At the rev-vdW-DF2 level, atomic F on the Si-terminated Mo3Si(110) surface (1.5 F atoms/nm², most stable site) shows a lowest of the three F normal-mode frequencies in a rigid host of 89 cm-1, a middle of the three vibrational frequencies of F (host atoms fixed) of 120 cm-1 and a largest of the three fluorine vibration frequencies in the rigid-lattice approximation of 584 cm-1.
At the rev-vdW-DF2 level, F absorbed interstitially just under the Si-terminated CoSi₂(111) surface (F: 2.0 at./nm², strongest-binding site ≤ 2.58 Å deep) shows a lowest of the three F normal-mode frequencies in a rigid host of 160 cm-1, a middle of the three vibrational frequencies of F (host atoms fixed) of 328 cm-1 and a largest of the three fluorine vibration frequencies in the rigid-lattice approximation of 482 cm-1.
At the r²SCAN level, a single F atom inserted into amorphous TaN (most stable position in a single cell, tantalum neighbors at 2.11, 2.12 and 2.49 Å) (remark: a learned potential made the glass) shows a lowest of the three normal-mode frequencies of fluorine in a rigid host of 244 cm-1, a F vibrational frequency (host atoms fixed, middle of three modes) of 286 cm-1 and a highest of the three local vibrational mode (LVM) frequencies of F in the frozen host of 468 cm-1.
According to rev-vdW-DF2, the F adatom on the mixed Al/Sc-terminated Al₃Sc(111) surface (1.1 F atoms per nm², energetically preferred site) has a lowest of the three F normal-mode frequencies in a rigid host of 110 cm-1, a middle of the three vibrational frequencies of F (host atoms fixed) of 259 cm-1 and a largest of the three fluorine vibration frequencies in the rigid-lattice approximation of 369 cm-1.